DFT results

CoRh2Zn (space group P4/mmm, no. 123); PBEsol; total magnetic moment per atom 0.76 Bohr magnetons per atom